Simulation summary

Calculations on the (001) surface of SrFeP2O7 (P21/c) (ending in O over Sr) with r²SCAN+U yield a moment within spheres of topmost atoms (Fe) of 3.32 μB.
With r²SCAN+U, we obtain for the (001) surface of V2WO6 (P42/mnm) (ending in VO2 over WO2) a moment within spheres of topmost atoms (V) of 1.33 μB.
With r²SCAN+U, we obtain for the (010) surface of Sr3NiInO6 (C2/c) (ending in 2 Sr over 2 O) a moment within spheres of topmost atoms (Ni) of 1.01 μB.
With r2SCAN, we obtain for the (001) surface plane of tetragonal CoNiAl₂ (P4/mmm, no. 123) (terminated by half a plane of Ni over Al) a moment within spheres of topmost atoms (Co) of 0.79 μB.
Calculations on the (110) surface plane of tetragonal NiSb₂O₆ (P4₂/mnm, no. 136) (terminated by 3 O over Ni₂Sb₄O₆) with r²SCAN+U yield a moment within spheres of topmost atoms (Ni) of 1.67 μB.
With r²SCAN+U, we obtain for the (10-1) surface of FeB4O7 (P21/m) (ending in O over B) a moment within spheres of topmost atoms (Fe) of 3.40 μB.
Calculations on the (100) surface of Ba2MnUO6 (Fm-3m) (ending in half a plane of Ba2O2 over MnUO4) with r²SCAN+U yield a moment within spheres of topmost atoms (Mn) of 3.99 μB.
With r2SCAN, we obtain for the (110) surface plane of tetragonal TiMoN₂ (P4/mmm, no. 123) (terminated by TiMoN₂ over TiMoN₂) a moment within spheres of topmost atoms (Mo) of 0.11 μB.
Calculations on the (112) surface plane of orthorhombic Ba₂AgF₈ (Immm, no. 71) (terminated by F over Ba) with r2SCAN yield a moment within spheres of topmost atoms (F) of 0.04 μB.
With r²SCAN+U+rVV10, we obtain for the (010) surface plane of orthorhombic C₄H₆MnO₆ (P2₁2₁2₁, no. 19) (terminated by H over HO, O, H (out of C₂H), half a plane of H, 2 C (out of C₂H) and O) a moment within spheres of topmost atoms (Mn) of 4.21 μB.
Calculations on the (011) surface plane of monoclinic MnSeO₃ (P2₁/c, no. 14) (terminated by O over Mn and SeO₂) with r²SCAN+U yield a moment within spheres of topmost atoms (Mn) of 3.98 μB.
Calculations on the (111) surface plane of orthorhombic FeB (Cmcm, no. 63) (terminated by B over Fe) with r2SCAN yield a moment within spheres of topmost atoms (Fe) of 2.32 μB.
With r2SCAN, we obtain for the (001) surface plane of monoclinic Ag₂FeF₆ (C2/m, no. 12) (terminated by half a plane of Ag over 3 F) a moment within spheres of topmost atoms (Fe) of 3.79 μB.
With r²SCAN+rVV10, we obtain for the (001) surface plane of tetragonal GdTe₂ (P4/nmm, no. 129) (terminated by Te over Gd) a moment within spheres of topmost atoms (Gd) of 7.06 μB.
With r2SCAN, we obtain for the (101̄0) surface plane of hexagonal CrNb₃S₆ (P6₃22, no. 182) (terminated by half a plane of Nb₂S₄ over CrNb₂S₄) a moment within spheres of topmost atoms (Cr) of 2.94 μB.
Calculations on the (101) surface plane of orthorhombic MnB₄ (Pnnm, no. 58) (terminated by B over B and Mn) with r2SCAN yield a moment within spheres of topmost atoms (Mn) of 0.43 μB.
With r²SCAN+U, we obtain for the (11̄1) surface plane of triclinic SrCo₂(PO₄)₂ (P1̄, no. 2) (terminated by O over Co) a moment within spheres of topmost atoms (Co) of 2.43 μB.
With r2SCAN, we obtain for the (100) surface plane of tetragonal YbSe₂ (P4/nmm, no. 129) (terminated by half a plane of YbSe₂ over YbSe₂) a moment within spheres of topmost atoms (Yb) of 0.50 μB.
With r²SCAN+U, we obtain for the (101̄2) surface plane of trigonal MgZnCoF₆ (P3̄1c, no. 163) (terminated by 2 F over 2 F and ZnCo) a moment within spheres of topmost atoms (Co) of 2.57 μB.
With r2SCAN, we obtain for the (111) surface of GdRh2 (Fd-3m) (ending in half a plane of Rh over Gd) a moment within spheres of topmost atoms (Gd) of 7.10 μB.
With r2SCAN, we obtain for the (100) surface of Ti3Si (P42/n) (ending in Ti over Si and Ti) a moment within spheres of topmost atoms (Ti) of 1.03 μB.
Calculations on the (1-13) surface of La4Cu6MnS10 (P-1) (ending in 2 S over La) with r2SCAN yield a moment within spheres of topmost atoms (Mn) of 4.22 μB.
Calculations on the (102) surface plane of tetragonal BaLa₂FeS₅ (I4/mcm, no. 140) (terminated by La over S) with r2SCAN yield a moment within spheres of topmost atoms (Fe) of 3.13 μB.
With r2SCAN, we obtain for the (110) surface of antiperovskite Mn3NiN (Pm-3m) (ending in half a plane of Mn over MnNiN) a moment within spheres of topmost atoms (Mn) of 3.77 μB and a moment within spheres of topmost atoms (Ni) of 0.27 μB.
Calculations on the (010) surface plane of orthorhombic Gd₂WO₆ (P2₁2₁2₁, no. 19) (terminated by Gd over O) with r2SCAN yield a moment within spheres of topmost atoms (Gd) of 6.80 μB.
With r2SCAN, we obtain for the (001) surface of Ba2Cu(BO3)2 (C2/m) (ending in Ba over 2 O) a moment within spheres of topmost atoms (Cu) of 0.62 μB.
With r²SCAN+U, we obtain for the (001) surface plane of monoclinic SrCrP₂O₇ (P2₁/c, no. 14) (terminated by O over Sr) a moment within spheres of topmost atoms (Cr) of 2.99 μB.
With r²SCAN+rVV10, we obtain for the (40-1) surface of MnTa2Se6 (C2/m) (ending in Se over Ta) a moment within spheres of topmost atoms (Mn) of 4.21 μB.
Calculations on the (0001) surface of PuRu3B2 (P6/mmm) (ending in half a plane of PuB2 over 3 Ru) with r2SCAN yield a moment within spheres of topmost atoms (Pu) of 5.14 μB and a moment within spheres of topmost atoms (Ru) of 0.29 μB.
Calculations on the (131) surface of Mg5CrS6 (C2/m) (ending in Mg5CrS6 over Mg5CrS6) with r2SCAN yield a moment within spheres of topmost atoms (Cr) of 3.49 μB.
With r2SCAN, we obtain for the (110) surface plane of orthorhombic BaCuO₂ (Cmcm, no. 63) (terminated by Ba over O) a moment within spheres of topmost atoms (Cu) of 0.56 μB.
With r2SCAN, we obtain for the (111) surface plane of cubic RhH (Fm3̄m, no. 225) (terminated by half a plane of H over Rh) a moment within spheres of topmost atoms (Rh) of 0.47 μB.